Computed values

At the PBEsol on HSE06 geometries level, a N$_{i}$ center in c-BN (charge +1, spin 1, about D2d symmetry, nucleus: B with 4 N at 1.49 to 1.57 Å, 1.49 Å from the atom with the most spin, mean of 4 alike) shows an isotropic ¹¹B hyperfine coupling constant of 10.2 MHz, a ¹¹B anisotropic hyperfine constant b (A∥ = a + 2b) of 4.32 MHz, a ¹¹B nuclear quadrupole coupling eQV_zz/h of 0.98 MHz and a ∫(ρ↑ − ρ↓) dV over the atom's Voronoi cell of 0.041 electrons.
At the PBEsol on HSE06 geometries level, the B$_{Si}$–B$_{Si}$ center in α-quartz SiO$_2$ (P3$_2$21) (charge -1, spin 1/2, about C1 symmetry, nucleus: B with 4 O at 1.43 to 1.59 Å, part of the defect, 1.59 Å from the atom with the most spin) shows an isotropic ¹¹B hyperfine coupling constant of -13.2 MHz, a ¹¹B anisotropic hyperfine constant b (A∥ = a + 2b) of 2.57 MHz, a ¹¹B nuclear quadrupole coupling eQV_zz/h of 0.86 MHz and a ∫(ρ↑ − ρ↓) dV over the atom's Voronoi cell of -0.010 electrons.
According to PBEsol on HSE06 geometries, a B$_{Si}$ center in beta-Si$_3$N$_4$ (charge 0, spin 1/2, about Cs symmetry, nucleus: B with 4 N at 1.57 to 1.74 Å, part of the defect, 1.74 Å from the atom with the most spin) has an isotropic ¹¹B hyperfine coupling constant of -9.10 MHz, a ¹¹B anisotropic hyperfine constant b (A∥ = a + 2b) of 1.09 MHz, a ¹¹B nuclear quadrupole coupling eQV_zz/h of 0.93 MHz and a ∫(ρ↑ − ρ↓) dV over the atom's Voronoi cell of -0.007 electrons.
At the PBEsol on HSE06 geometries level, a B$_{i}$ center in monoclinic HfO$_2$ (P2$_1$/c) (charge +2, spin 1/2, about C1 symmetry, nucleus: B with 3 O at 1.44 to 1.48 Å and 3 Hf at 2.60 to 2.71 Å, part of the defect and with the most spin) (remark: this charge is never the stable one) shows an isotropic ¹¹B hyperfine coupling constant of 251 MHz, a ¹¹B anisotropic hyperfine constant b (A∥ = a + 2b) of 26.1 MHz and a ∫(ρ↑ − ρ↓) dV over the atom's Voronoi cell of 0.442 electrons.
According to HSE06, the B$_{Ga}$–N$_{i}$ center in hexagonal GaN (charge +1, spin 1, about Cs symmetry, nucleus: B with 4 N at 1.60 to 1.65 Å, part of the defect, 1.61 Å from the atom with the most spin) (remark: in a test radical the isotropic part was over 25% off the all-electron value) has an isotropic ¹¹B hyperfine coupling constant of 16.4 MHz and a ¹¹B anisotropic hyperfine constant b (A∥ = a + 2b) of 5.04 MHz.
According to PBEsol on HSE06 geometries, the B$_{Si}$–B$_{Si}$ center in 4H-SiC (4H polytype, charge -1, spin 1/2, on the hexagonal site of Si and the hexagonal site of Si, about C1 symmetry, nucleus: B with 4 C at 1.67 to 1.79 Å, part of the defect, 1.67 Å from the atom with the most spin) has an isotropic ¹¹B hyperfine coupling constant of -13.5 MHz, a ¹¹B anisotropic hyperfine constant b (A∥ = a + 2b) of 1.41 MHz, a ¹¹B nuclear quadrupole coupling eQV_zz/h of -0.60 MHz and a ∫(ρ↑ − ρ↓) dV over the atom's Voronoi cell of 0.005 electrons.
According to r2SCAN on HSE06 geometries, the B$_{C}$–V$_{C}$ center in C (Fd-3m) (charge -1, spin 1, about C3v symmetry, nucleus: B with 3 C at 1.57 Å, part of the defect, 2.58 Å from the atom with the most spin) (remark: in a test radical the isotropic part was over 25% off the all-electron value) has an isotropic ¹¹B hyperfine coupling constant of -16.6 MHz and a ¹¹B anisotropic hyperfine constant b (A∥ = a + 2b) of -2.42 MHz.
According to PBEsol on HSE06 geometries, the B$_{Si}$–Mn$_{i}$ center in diamond cubic Si (Fd-3m) (charge 0, spin 2, about Cs symmetry, nucleus: B with 4 Si at 2.08 to 2.15 Å and 1 Mn at 2.25 Å, part of the defect, 2.25 Å from the atom with the most spin) has an isotropic ¹¹B hyperfine coupling constant of -3.52 MHz, a ¹¹B anisotropic hyperfine constant b (A∥ = a + 2b) of 0.63 MHz, a ¹¹B nuclear quadrupole coupling eQV_zz/h of -0.53 MHz and a ∫(ρ↑ − ρ↓) dV over the atom's Voronoi cell of 0.086 electrons.
At the HSE06 level, the B$_{Si}$–H$_{i}$ center in sinoite (Si$_2$N$_2$O) (charge -1, spin 1/2, about C1 symmetry, nucleus: B with 1 O at 1.48 Å and 3 N at 1.59 to 1.61 Å, part of the defect, 2.97 Å from the atom with the most spin) (remark: this charge is never the stable one; in a test radical the isotropic part was over 25% off the all-electron value) shows an isotropic ¹¹B hyperfine coupling constant of -0.41 MHz and a ¹¹B anisotropic hyperfine constant b (A∥ = a + 2b) of 0.86 MHz.